DFT results

Calculations on a slab cut parallel to the (110) plane of Zr3Fe2Cu (approx. thickness 9 Å, Au instead of the outermost Cu) with DFT (PBEsol) yield an electron work function of 4.10 eV.
With DFT (PBEsol), we obtain for the tetragonal Mg6AuZn(1 0 0) surface [I4/mmm] (t_film = 9.1 Å) (remark: doubtful) an electron work function of 3.90 eV.
With HISS, we obtain for the monoclinic TaAu5(1 0 0) surface [C2/m] (t_film = 6.0 Å) an electron work function of 4.35 eV.
Calculations on the tetragonal LaIr2Ga2(1 0 0) surface [P4/nmm] (t_film = 4.3 Å) with MS-PBEl yield an electron work function of 3.59 eV.
Calculations on the tetragonal ZrW4Mo5(1 0 1) surface [P4/mmm] (t_film = 6.2 Å) with HISS yield an electron work function of 3.80 eV.
With rVV10+SOC, we obtain for the hexagonal Mg2Tl(10-10) surface [P-62m] (t_film = 14.1 Å) an electron work function of 3.95 eV.
With r2SCAN+D3(BJ)-ATM, we obtain for the orthorhombic Ta2NbAsP2(0 1 0) surface [Amm2] (t_film = 14.9 Å) an electron work function of 4.27 eV.
Calculations on the (100) surface of Co2Pt [C2/m] (3.9 Å film) with HSE06 hybrid DFT yield an electron work function of 4.37 eV.
With r2SCAN meta-GGA, we obtain for the cubic PdNiZnIn(1 1 0) surface [F-43m] (t_film = 6.5 Å) an electron work function of 4.64 eV.
With r2SCAN+SOC, we obtain for the (100) surface of Ga8Al3 [C2/m] (8.5 Å film) (remark: doubtful: the cells may differ in a second way, such as a distortion that only some of them made, so their differences needn't come from the stated change) an electron work function of 4.42 eV.
Calculations on the (100) surface of BaMg2AgZn [I4mm] (9.1 Å film) with optB86b-vdW yield an electron work function of 3.28 eV.
With r2SCAN meta-GGA, we obtain for the monoclinic Mg3La2Co2(1 0 0) surface [C2/m] (t_film = 9.9 Å) an electron work function of 2.98 eV.
Calculations on the monoclinic Rh2CuAl8(0 1 0) surface [C2/m] (t_film = 20.4 Å) with DFT (PBEsol) yield an electron work function of 4.44 eV.
With HSE06+D3(BJ), we obtain for a free-standing 2D crystal of hexagonal niobium disulfide (NbS2) [P-6m2] (1L nanosheet) an electron work function of 6.31 eV.
Calculations on the orthorhombic TiCu2(1 0 0) surface [Cmcm] (t_film = 3.9 Å) with HSE06 hybrid DFT yield an electron work function of 4.70 eV.
With DFT (PBEsol), we obtain for the orthorhombic Mg2Au3Cu(0 1 0) surface [Cmmm] (t_film = 6.7 Å) an electron work function of 4.37 eV.
With DFT (PBEsol), we obtain for a slab cut parallel to the (100) plane of Ti2ZnAl3 (approximately 8 Å thick, indexed in the unit cell of the ordered structure) an electron work function of 4.20 eV.
Calculations on the rhombohedral Ba2SrZn2Ga2(11-20) surface [R-3m] (t_film = 9.0 Å) with DFT (PBEsol) yield an electron work function of 2.85 eV.
Calculations on a free-standing 2D crystal of monoclinic Mo2VSe5Te [Cm] (2-layer slab) with BEEF-vdW (remark: doubtful) yield an electron work function of 5.60 eV.
Calculations on the orthorhombic AuAgCu2(1 1 0) surface [Pmmm] (t_film = 8.8 Å) with rVV10 yield an electron work function of 5.07 eV.
Calculations on the tetragonal TiNb4C4(0 0 1) surface [I4/m] (t_film = 8.9 Å) with HSE12s yield an electron work function of 3.71 eV.
Calculations on the (100) surface of Mg2IrZn2 [C2/c] (9.1 Å film) with HSE06 hybrid DFT yield an electron work function of 2.59 eV.
With r2SCAN meta-GGA, we obtain for the orthorhombic V5Ge(0 1 0) surface [Cmmm] (t_film = 18.4 Å) an electron work function of 4.97 eV.
Calculations on a slab cut parallel to the (010) plane of IrCo (~8 Å thick ({0001} of the parent hexagonal lattice)) with BEEF-vdW yield an electron work function of 5.47 eV.